Calculated properties

| Compound | Symmetry | Case | Functional | Remark | Result |
|---|---|---|---|---|---|
| Mo_Ti in a-Ti42Si8N50 | - | averaged over sites | PBEsol on r²SCAN geometries | not checked against measurements; a learned potential made the glass; other atoms move most in some hops; sites were chosen for an easy hop of the host's atom | excess activation energy of vacancy-mediated hopping over Ti's own (hop barrier difference less vacancy binding) 0.45 eV |
| Pd3In | Pm-3m | - | r²SCAN + Boltzmann transport | this method missed its lab check | ρph(295 K) 9.91 μΩ-cm; ρph(373 K) 12.7 μΩ-cm; ρph(673 K) 22.8 μΩ-cm |
| interstitial O in a stack of monoclinic HfO2(010) between TiN(001) electrodes with 7.5 more O per nm² | - | 2.4 Å inside the electrode from interface 1, 9.4×10¹³ per cm² | LAK | one site in one model; the defect moves or rebonds away from this site; includes a wider rearrangement of the stack; only its sign was checked against measurements | electron injection barrier shift (positive = EWF increase) 0.02 eV |
| Al_Ni in a-Ni50Ta50 | - | averaged over sites | PBEsol on r²SCAN geometries | the same calculation in r2SCAN missed its lab check; a learned potential made the glass; only 2 sites gave a value; sites were chosen for an easy hop of the host's atom | excess activation energy of vacancy-mediated hopping over Ni's own (hop barrier difference less vacancy binding) 0.23 eV |
| gas-phase negative ion formation via e⁻ + AlCl2(AsH3) → AlCl(AsH3) + Cl⁻ | - | - | CCSD(T)//ωB97X-D3(BJ) | not checked against measurements | thermochemical threshold Eth(0 K) -0.22 eV |
| Pt(PF3)4* → Pt(PF3)3* + PF3* on Si-terminated PtSi(011) (lattice parameters b < a < c) | - | - | harmonic transition-state theory on RPBE//rev-vdW-DF2 | DFT didn't follow the whole path; the reactant is unbound in this method, so this means little | log₁₀ of the forward rate constant kf (s⁻¹) at 200 °C 0.3; log₁₀ of the forward rate constant kf (s⁻¹) at 300 °C 2.4; log₁₀ of the forward rate constant kf (s⁻¹) at 400 °C 3.9 |
| low-cristobalite SiO2(101) (single-silanol coverage: 4.9 nm⁻²) | - | band of the bend of OH bonded to Si (the highest in wavenumber of 3 such; one mode per cell) at the reacting site before the step Hf-O-H* + HfCl4 → Hf-O-HfCl3* + HCl (earlier: HfCl4 binds at O-H and loses Cl as HCl, then H2O replaces the grafted group's Cl with OH, releasing HCl (three times)), 1.6 nm² supercell | PBEsol | not checked against measurements; rough, from few k-points | IIR per cell (in-plane, x + y) 46 km/mol |
| bond cleavage in SiH3SiH2* to yield SiH3* and SiH2* on the Si-terminated TiSi(210) slab (bulk cell with b < c < a) | - | - | rev-vdW-DF2 | this method missed its lab check | energy barrier for the surface reaction from the adsorbed initial state 0.90 eV |
| tetragonal (P42/nmc) HfO2 with Y on 6.25% of the cation sites and Nb on 6.25% of the cation sites | - | clamped to the polar phase's (001) plane at 0% biaxial strain, in its own lowest orientation, one quasi-random Hf28Y2Nb2O64 cell | r2SCAN | not checked against measurements; the tetragonal cell is distorted, and is tetragonal only on average | shortest cell edge in the pseudocubic setting 5.043 Å; second-longest pseudocubic lattice parameter 5.086 Å; longest pseudocubic lattice parameter 5.257 Å |
| a-MoO3 with 4.1 OH/nm² (Mo native oxide model) | - | Mo(CO)6 adsorbed, 1.46 nm² surface unit cell | transition-state theory on HSE06-D3(BJ)//r²SCAN+rVV10 | not checked against measurements; one patch of a glass that a learned potential made | activation energy for molecular desorption from the Arrhenius equation at 250 °C 0.56 eV; log10 of the first-order rate constant for molecular desorption in s⁻¹ at 150 °C 10.2; log10 of the first-order rate constant for molecular desorption in s⁻¹ at 250 °C 11.5; log10 of the first-order rate constant for molecular desorption in s⁻¹ at 350 °C 12.4; log10 of the first-order rate constant for molecular desorption in s⁻¹ at 450 °C 13.0 |
| interstitial oxygen in amorphous indium gallium zinc oxide (In:Ga:Zn = 1:3:2) | - | site with a peroxide configuration at q = 0, O–Ga = 1.87 Å and O–Zn = 2.05 Å on one O, O–Zn = 2.07 Å and O–In = 2.14 Å on the other | DD-PBE0 | a learned potential made the glass; not checked against measurements, and a related check on crystals missed; a single hole may be bound too weakly; one site in one model; a lower form of another sort isn't counted | effective U of the defect -1.28 eV |
| gas-phase reaction Nb(N(CH3)2)5 → NbH(N(CH3)2)4 + CH3NCH2 | - | - | PBE0-D3(BJ) | the same calculation in ωB97M-V missed its lab check on main-group barriers; the saddle lies below the separated products | ΔH‡_298 (single step) 156.3 kJ/mol; activation entropy at 298 K and 1 bar (one step) 4 J/(mol K) |
| cyclo[CH(Si)CHCHCHCH] on Si-terminated IrSi(011) (axes b < a < c) | - | - | rev-vdW-DF2 | - | smallest bond length between Si of the adsorbate and Ir of the surface 2.33 Å; shortest Si_ads–Si_surf distance 2.75 Å; smallest bond length between C of the adsorbate and Si of the surface 1.96 Å; intramolecular Si–C bond length of the adsorbed species 1.96 Å; longest carbon-carbon bond length in the adsorbate 1.56 Å |
| polar orthorhombic (Pca21) HfO2 with Ce on 12.5% of the cation sites | - | (111) film at -2% biaxial strain, one quasi-random Hf28Ce4O64 cell | PBEsol | not checked against measurements | average clamped static dielectric constant 24.3; out-of-plane static dielectric constant at fixed strain 25.7; ε∞ (mean) 5.51; ε11^S (static, a = long axis) 21.2; εb at fixed strain (static) 25.6; static dielectric tensor component ε33 at fixed strain, with 3 along the polar axis c 26.0 |
| TiN(001)/monoclinic ZrO2(010)/TiN(001) capacitor | - | O atom (bonded to 2 Zr at 1.99 to 2.01 Å and 1 Ti at 2.05 Å; 2.0 Å into the monoclinic ZrO2(010) from the electrode's outer plane) in a stack | LAK ΔSCF on r²SCAN geometries | atoms' shifts narrowly missed their lab check; one small model of the interface; the stack has a lower, rebuilt form; the stack's own moments are left out; the oxide's binding energies are probably too high | O 1s core-level binding energy referenced to EF and calibrated against one experimental peak 530.99 eV |
| aluminum arsenide (AlAs) | - | interstitial Co (Co_i) | HSE06 | - | shortest Co–Al separation, defect charge +1 2.54 Å; shortest Co–Al separation, defect charge 0 2.52 Å |